DFT results

formula & theory & remark & result \\
\hline
reaction Al(CH3CH(CH2)CH3)2(CH3)* → Al(CH3CH(CH2)CH3)(CH3)* + CH3CH(CH2)CH3* on Al-terminated Al3Ta(110) & harmonic transition-state theory on rev-vdW-DF2 & this method missed its lab check on barriers; the saddle has no imaginary mode on a rigid slab; the path may not begin at the reactant's pose & log10 of the backward rate constant in s⁻¹ (300 °C, per site at unit coverages) 9.7; log10 of the reaction probability per collision from the gas (300 °C) 0.0 \\
gas-phase reaction TaHF4 → TaF3 + HF & PBE0-D3(BJ) & - & magnitude of the transition state's imaginary frequency 402 cm-1; Ta-H distance in the transition state (breaking bond) 2.024 Å; Ta-F distance in the transition state (breaking bond) 2.193 Å; F-H distance in the transition state (forming bond) 1.047 Å \\